DFT results

formula	space group	case	theory	¹⁷O quadrupolar coupling constant CQ [MHz]	Voronoi atomic spin population ρ [electrons]
alpha-Al2O3	R-3c	Pt on Al's site, charge 0, spin 1/2, about C1 symmetry, nucleus: O with 3 Al at 1.80 to 1.92 Å and 1 Pt at 2.14 Å, 2.14 Å from the atom with the most spin	r2SCAN on HSE06 geometries	2.50	0.146